First-principles data

r²SCAN run on B1 Co6 Si2 in P-62m, dilute Sb impurity finished: solution energy of Sb = 1.55 eV, Sb dissolution enthalpy under solute-saturated conditions = 1.74 eV, change in crystal volume on incorporating a single antimony impurity = 9.6 Å³
r²SCAN run on Co21Al2B6 in Fm-3m, dilute Sb solute finished: solution energy of Sb = 0.04 eV, Sb dissolution enthalpy under solute-saturated conditions = 0.23 eV, change in crystal volume on incorporating a single antimony impurity = 4.8 Å³
r²SCAN run on A15 Nb3Si, dilute Sb impurity finished: solution energy of Sb = -1.68 eV, Sb dissolution enthalpy under solute-saturated conditions = -0.23 eV, change in crystal volume on incorporating a single antimony impurity = 8.1 Å³
r²SCAN run on intermetallic MoRu3 in P-6m2, dilute Sb impurity finished: solution energy of Sb = 0.18 eV, Sb dissolution enthalpy under solute-saturated conditions = 0.59 eV, change in crystal volume on incorporating a single antimony impurity = 5.9 Å³
r²SCAN run on iron aluminum silicide (FeAlSi2) in Cmcm, dilute Sb impurity finished: solution energy of Sb = 1.75 eV, Sb dissolution enthalpy under solute-saturated conditions = 2.24 eV, change in crystal volume on incorporating a single antimony impurity = 10.8 Å³, change in heat of solution ΔH_sol on going from the elemental reference to saturation = 0.50 eV